Simulation summary

UPb3O6 (Pnma, No. 62)
functional: r2SCAN meta-GGA
energy of formation: -2.1 eV/atom